gas-phase dissociative electron attachment e⁻ + GaMe(OiPr) → Ga(OiPr) + CH3⁻ by PBE0-D3(BJ)//ωB97X-D3(BJ) (remark: not checked against measurements) → thermochemical threshold energy at 0 K 1.01 eV